At the r²SCAN level, Ir3O12Sr5 in P-62m, no. 189 (remark: without LO-TO splitting) shows a highest Γ-point phonon frequency of 652 cm^-1.

At the r²SCAN level, LaOPZn in R-3m, no. 166 (remark: without LO-TO splitting) shows a highest Γ-point phonon frequency of 416 cm^-1.

At the r2SCAN+rVV10 level, AgAuSe in P2_1, no. 4 (remark: without LO-TO splitting) shows a highest Γ-point phonon frequency of 224 cm^-1.

According to r2SCAN+U, F2La2NiO3 in Cccm, no. 66 (remark: has imaginary modes; without LO-TO splitting) has a highest Γ-point phonon frequency of 583 cm^-1.

At the r2SCAN+U+rVV10 level, Cl3CsV in P6_3/mmc, no. 194 (remark: without LO-TO splitting) shows a highest Γ-point phonon frequency of 311 cm^-1.

According to r²SCAN, AsGaO6Sn in P-31c, no. 163 (remark: without LO-TO splitting) has a highest Γ-point phonon frequency of 758 cm^-1.

At the r2SCAN+rVV10 level, Cl4KSc in Pbcn, no. 60 (remark: has imaginary modes; without LO-TO splitting) shows a highest Γ-point phonon frequency of 380 cm^-1.

According to r²SCAN, O8Sn3Zn2 in C2/m, no. 12 (remark: without LO-TO splitting) has a highest Γ-point phonon frequency of 677 cm^-1.

At the r2SCAN+rVV10 level, CsNaSe in P4/nmm, no. 129 (remark: without LO-TO splitting) shows a highest Γ-point phonon frequency of 195 cm^-1.

According to r²SCAN, Ba3In2O6 in I4/mmm, no. 139 (remark: without LO-TO splitting) has a highest Γ-point phonon frequency of 566 cm^-1.

According to r2SCAN+U, Ga2GeNiO6 in C2/c, no. 15 (remark: without LO-TO splitting) has a highest Γ-point phonon frequency of 796 cm^-1.

According to r²SCAN, DyLiSe2 in R-3m, no. 166 (remark: without LO-TO splitting) has a highest Γ-point phonon frequency of 249 cm^-1.